Simulation summary

Formula  System  Method  Remark  log10 of the rate constant from the adsorbed state in s⁻¹ at 250 °C
amorphous HfO<sub>2</sub> surface with an OH density of 6.7 nm⁻²  reaction O-[C2H6ClSi]* + Hf(NMe2)4 → O-Hf(NMe2)3* + [C2H6ClSi]NMe2 (Hf(NMe2)4 = tetrakis(dimethylamido)hafnium) at a full inhibitor layer of dichlorodimethylsilane (bound by SiMe2Cl2 + H* → SiC2H6Cl* + HCl; 3.3 per nm²), less one molecule per cell,, 1.19 nm² supercell, gas pressure 10 Pa  transition-state theory on HSE06-D3(BJ)//r2SCAN+rVV10  not checked against measurements; an unconfirmed saddle; one patch of a glass that a learned potential made; with estimated vibrations  -10.1